MgZn2O3 (P3m1), (11-20) surface, 6.5 Å film
functional: PBE+D3(BJ)
ionization energy: 5.71 eV

lithium metagermanate (Li₂GeO₃) (Cmc2₁), (100) facet, film 9.7 angstroms in thickness
functional: r²SCAN
ionization energy: 6.46 eV

AuInSe2 (R3m), (11-20) surface, 6.5 Å film
functional: PBEsol
ionization energy: 4.96 eV

titanium orthosilicate (TiSiO₄) (Cmmm), (010) facet, film 6.2 angstroms in thickness
functional: LDA
ionization energy: 8.04 eV